Computed values

[r2SCAN] copper (Cu) (space group Fm3̄m, #225), Al_Cu–Co_Cu defect pair, 108-atom host supercell: d(Al–Co) in the lowest-energy structure found = 2.55 Å